Task: estimate the r2SCAN+rVV10 result for Lu6Al2O [#225].
Answer: volume 21.7 Å³ per atom

Task: estimate the GGA-PBEsol result for YRhPtPd [#47].
Answer: volume 16.4 Å³ per atom

Task: estimate the GGA-PBEsol result for CsRbK2O4 [#5].
Answer: volume 21.1 Å³ per atom

Task: estimate the r2SCAN+SOC result for In2GaNSb2 [P3m1] (-1.5% biaxial strain in the (11-20) plane).
Answer: volume 25.6 Å³ per atom